With PBEsol, we obtain for Zr2Ir4SnSi (space group Amm2) (1/1 superlattice) a density of electronic states g(E) within roughly 0.4 eV on either side of the Fermi level of 0.581 states/eV per atom.
With PBEsol, we obtain for CdTiAl2 (space group P4/mmm) an elastic tensor component C33 of 188.9 GPa, an elastic tensor component C44 of 68.24 GPa, an ω_max(Γ) of the simulation cell of 308.7 cm⁻¹, a Poisson's ratio νH in the Hill approximation of 0.231, a longitudinal sound velocity vl (polycrystalline) of 6.076 km/s and a transverse sound velocity vt of the polycrystalline aggregate of 3.593 km/s.